Calculated properties

crystal  symmetry  theory  enthalpy of formation [eV/atom]
V3CP  Cmcm  r²SCAN  -0.79